Calculated properties

Calculations on ZrRuFeAl (F-43m) with r²SCAN (remark: without LO-TO splitting) yield a top zone-centre optical mode of 302 cm⁻¹. With HSE, we obtain for Ba2IrHgN (P4/mmm) (remark: without LO-TO splitting) a top zone-centre optical mode of 788 cm⁻¹. Calculations on Ir5NiCu4 (P3m1) with SevenNet-0 (machine-learned potential) (remark: without LO-TO splitting) yield a top zone-centre optical mode of 256 cm⁻¹. Calculations on Zr4HfAlN6 (C2/m) with PET-OMat-S (machine-learned potential) (remark: without LO-TO splitting) yield a top zone-centre optical mode of 730 cm⁻¹. With HSE, we obtain for Y3As2 (R-3m) (remark: without LO-TO splitting) a top zone-centre optical mode of 207 cm⁻¹. With GGA-PBEsol, we obtain for 4BS (Pb5SO8) (ε_biax = -2% in the (001) plane) (remark: without LO-TO splitting) a top zone-centre optical mode of 1073 cm⁻¹. Calculations on ScBiS (P4/nmm) with PET-OMat-S (machine-learned potential) (remark: without LO-TO splitting) yield a top zone-centre optical mode of 298 cm⁻¹. With BEEF-vdW, we obtain for KLuTe2 (P63/mmc) (remark: without LO-TO splitting) a top zone-centre optical mode of 158 cm⁻¹. With PET-OMat-S (machine-learned potential), we obtain for Ti2MnIr2PdSn2 (P-4m2) (remark: without LO-TO splitting) a top zone-centre optical mode of 256 cm⁻¹. With r²SCAN, we obtain for Y6Co4AgAu (I4/mmm) (remark: doubtful; without LO-TO splitting) a top zone-centre optical mode of 183 cm⁻¹. Calculations on BaAl2ZrO6 (P21/c) with rigid-ion Morse (force field) (remark: without LO-TO splitting) yield a top zone-centre optical mode of 942 cm⁻¹. Calculations on Li2Ta2SeS3 (P3m1) with MACE-MPA-0 (machine-learned potential) (remark: without LO-TO splitting) yield a top zone-centre optical mode of 339 cm⁻¹. Calculations on Os5Ir (Amm2) with PET-OMat-S (machine-learned potential) (remark: without LO-TO splitting) yield a top zone-centre optical mode of 209 cm⁻¹. Calculations on Ti2V2C3N (R-3m) with MACE-MPA-0 (machine-learned potential) (remark: without LO-TO splitting) yield a top zone-centre optical mode of 686 cm⁻¹. Calculations on Hf2Mo (C2/m) with SevenNet-l3i5 (machine-learned potential) (remark: doubtful: it relaxed to a cell whose proportions differ from the given one's by over 8%; without LO-TO splitting) yield a top zone-centre optical mode of 242 cm⁻¹. Calculations on AsSeBr (P3m1) with rev-vdW-DF2 (remark: without LO-TO splitting) yield a top zone-centre optical mode of 255 cm⁻¹. Calculations on MnFe4Co2Ni (I4/mmm) with rVV10 (remark: without LO-TO splitting) yield a top zone-centre optical mode of 308 cm⁻¹. With GGA-PBEsol, we obtain for Li6H2ClF3 (Cm) (remark: without LO-TO splitting) a top zone-centre optical mode of 997 cm⁻¹. Calculations on Sc2SnSb (Cmcm) with HSE (remark: without LO-TO splitting) yield a top zone-centre optical mode of 242 cm⁻¹. With SevenNet-l3i5 (machine-learned potential), we obtain for SrScNi2Ga2 (P-3m1) (remark: without LO-TO splitting) a top zone-centre optical mode of 220 cm⁻¹. Calculations on CdTiSO6 (P-31c) with GGA-PBEsol (remark: without LO-TO splitting) yield a top zone-centre optical mode of 815 cm⁻¹. Calculations on LiLuPdGe (F-43m) with GGA-PBEsol (remark: without LO-TO splitting) yield a top zone-centre optical mode of 360 cm⁻¹. Calculations on CaLaAg2Pb2 (P-3m1) with MACE-MPA-0 (machine-learned potential) (remark: without LO-TO splitting) yield a top zone-centre optical mode of 148 cm⁻¹. Calculations on Ag2SnSbS4 (P2/m) with PET-OMat-S (machine-learned potential) (remark: without LO-TO splitting) yield a top zone-centre optical mode of 237 cm⁻¹.